DFT results

Within RPBE//rev-vdW-DF2, Ni(CH2CHCH2)(CH2CHCH) adsorbate on Ni2Al3(10-11), Al-terminated (remark: the same calculation in rev-vdW-DF2 missed its lab check) is found to have a formation energy (reference species: Ni(s), CH4(g), H2(g)) of 5.30 eV.

Within r2SCAN, H interstitial near the nitrided SiO2/4H-SiC interface on the polar (0001) and (000-1) faces (4.7 Å into the 4H-SiC from interface 2, the C face, (000-1), of 4H-SiC against nitrided SiO2, bonded to 1 C at charge +1, bonded to 4 Si at charge -1, Fermi level at the VBM of 4H-SiC, against H2 molecules) (remark: one site in one model; not checked against measurements) is found to have an E_f (q = +1) of 1.06 eV and an E_f (q = 0) of 2.95 eV.

Within r2SCAN+rVV10//rev-vdW-DF2, Ru(CO) adsorbed on Ru(10-15) precovered with 11.8 O per nm² (1.35 nm² cell) (remark: the same calculation in rev-vdW-DF2 missed its lab check on clean surfaces; the layer rearranges into a higher form than its reference, and a lower one may exist; the search may have missed a lower arrangement of the layer) is found to have a formation energy ΔE_f with respect to solid ruthenium and gaseous CH4, H2O and H2 of 1.65 eV and a ΔΔE_ads vs. clean surface (positive = weaker binding) of 0.46 eV.

Within RPBE//rev-vdW-DF2, SiHF2 adsorbed on Rh(100) (remark: the same calculation in rev-vdW-DF2 missed its lab check) is found to have a formation energy relative to HF(g), SiH4(g) and H2(g) of -2.82 eV.

Within HSE06, N on O's site near the interface of amorphous SiO2 on amorphous InGaZnO4 (5.5 Å into the amorphous SiO2 from interface 1, at a site bonded to 2 Si, Fermi level at the VBM of amorphous InGaZnO4, against N2 molecules and O2 molecules) (remark: one site in one model; not converged with the cell's size; not checked against measurements) is found to have an E_f (q = +2) of 2.66 eV.

Within r2SCAN, an O vacancy near the interface of amorphous HfO2 on amorphous Al2O3 (3.0 Å into the amorphous HfO2 from interface 1, at a site bonded to 3 Hf, Fermi level at the VBM of amorphous HfO2, against O2 molecules) (remark: one site in one model; not checked against measurements) is found to have an E_f (q = +1) of 3.25 eV and an E_f (q = 0) of 6.39 eV.

HfH(cyclo[CCHCHCHCH]) adsorbed on Hf/N-terminated HfN(100) was studied in RPBE//rev-vdW-DF2 (remark: the same calculation in rev-vdW-DF2 missed its lab check), where its formation energy (reference species: Hf(s), CH4(g), H2(g)) equals 5.64 eV.

SiHCl2* on acac-precovered CoSi(100) (mixed Co–Si termination, 2.6 acac ligands/nm²) (1.56 nm² cell, acac: acetylacetonate) was studied in RPBE//rev-vdW-DF2 (remark: the same calculation in rev-vdW-DF2 missed its lab check on clean surfaces), where its formation energy relative to HCl(g), SiH4(g) and H2(g) equals -1.61 eV.

a V_O defect in the vicinity of the interface between HfO2 and the Ga-terminated (001) surface of GaAs (0.4 Å into the amorphous HfO2 from interface 2, the lower cation-terminated (001) face of GaAs against HfO2, at a site bonded to 2 Ga + 1 Hf, Fermi level at the VBM of GaAs, against O2 molecules) was studied in HISS (remark: one site in one model; not checked against measurements), where its E_f (q = +1) equals 4.35 eV, its E_f (q = 0) equals 4.33 eV, its E_f (q = -1) equals 6.41 eV and its E_f (q = -2) equals 8.33 eV.

Within r2SCAN, interstitial F in amorphous In-Ga-Zn oxide (In:Ga:Zn = 1:3:2) (at a site where it rests at charge -1 as a fluoride ion, with F bonded to Zn at 1.95 Å, Ga at 1.98 Å, Fermi level at the conduction band minimum, against ½F2) (remark: a learned potential made the glass; not checked against measurements; one site in one model) is found to have an E_f (q = -1) of -3.44 eV.

Within rev-vdW-DF2, WCl adsorbed on the silicon-terminated (112) face of tetragonal WSi2 already covered with 4.8 iodine atoms per square nanometer (1.24 nm² cell) (remark: this method missed its lab check on clean surfaces) is found to have a formation energy (reference species: W(s), HCl(g), H2(g)) of -0.32 eV and a ΔΔE_ads vs. clean surface (positive = weaker binding) of 0.73 eV.

Within HSE06, a Ge vacancy near the interface of pseudomorphic Si on Si0.75Ge0.25(001) (7.5 Å into the Si0.75Ge0.25 from interface 1, at a site bonded to 2 Ge + 2 Si, Fermi level at the VBM of Si0.75Ge0.25, against Ge) (remark: one site in one model; a nearby site is lower; a lower state of another sort isn't counted; not checked against measurements) is found to have an E_f (q = -2) of 4.86 eV.

CH3N(C)CH2C(CH3)O/Ni(111) was studied in optB88-vdW//rev-vdW-DF2 (remark: the same calculation in rev-vdW-DF2 missed its lab check), where its formation energy w.r.t. CH4(g) + NH3(g) + H2O(g) + H2(g) equals 4.67 eV.

adsorbed CCHCHCC on Al/Ru-terminated RuAl(110) was studied in optB88-vdW//rev-vdW-DF2 (remark: the same calculation in rev-vdW-DF2 missed its lab check), where its formation energy (reference species: CH4(g), H2(g)) equals 5.68 eV.

OH on Al/Rh-terminated RhAl(110) with 6.9 preadsorbed Al(CH3) per nm² (1.01 nm² cell) was studied in r2SCAN+rVV10//rev-vdW-DF2 (remark: the same calculation in rev-vdW-DF2 missed its lab check on clean surfaces; the surface itself rearranges; the layer rearranges into a higher form than its reference, and a lower one may exist; an adsorbed state may be short-lived), where its formation energy (reference species: H2O(g), H2(g)) equals 0.08 eV and its ΔΔE_ads vs. clean surface (positive = weaker binding) equals 0.84 eV.

Within HSE06 (relaxed in HSE06), oxygen interstitial defect in amorphous In-Ga-Zn oxide of metal composition In:Ga:Zn = 3:1:1 (at a site where it rests at charge 0 as a peroxide ion, with O bonded to In at 2.26 Å, In at 2.29 Å, In at 2.31 Å, and O bonded to In at 2.27 Å, In at 2.28 Å, Fermi level at the conduction band minimum, against ½O2) (remark: a learned potential made the glass; not checked against measurements, and a related check on crystals missed; one site in one model; includes a lasting rearrangement of the glass) is found to have an E_f (q = -2) of -0.01 eV.